Simulation summary

When tetragonal MoSi2(110) ∥ 3C-SiC(111) (Si-terminated) coincidence interface with Mn on an Mo site (Γ = 1/0.71 atoms/nm², 4:9 interface supercell, twisted by 0.1°, SiC lattice strained -2% and -2.3%) is calculated with DFT-PBEsol (remark: not checked against measurements; an idealized interface, with no sites tried inside the SiC), the segregation energy from a substitutional site in bulk MoSi2 (negative if bound) (most stable site) is -1.27 eV.

When Mn_Si at the coincidence interface of tetragonal MoSi2(110) with α-quartz SiO2(0001) terminated by O (Γ = 1/1.59 atoms/nm², 9:7 interface supercell, twisted by 19°, SiO2 lattice strained 4.4% and 4%) is calculated with DFT-r2SCAN (remark: not checked against measurements; an idealized interface, with no sites tried inside the SiO2; the partner has distorted), the segregation energy from a substitutional site in bulk MoSi2 (negative if bound) (most stable site) is -1.21 eV.

When As_Si at the (211) twin boundary in C11b MoSi2 (solute swapped for a Si atom 3.4 Å from the plane of the boundary, one per 0.85 nm² of boundary area) is calculated with DFT-r2SCAN (remark: not checked against measurements), the segregation energy from a substitutional site in bulk MoSi2 (negative if bound) is 0.07 eV.

We ran r²SCAN+rVV10 on substitutional Cl on a Mo site at the tetragonal MoSi2(110)/bilayer-graphene coincidence interface (most open Mo lattice site, one substitutional solute per 0.71 nm² of interface, 4:13 surface-cell coincidence, 13.9° rotation between lattices, graphene strain 2.1% / 1.8%) (remark: not checked against measurements; an idealized interface, with no sites tried inside the graphene; the solute relaxes over 1 Å off that site) and found that its segregation energy from a substitutional site in bulk MoSi2 (negative if bound) is -5.43 eV.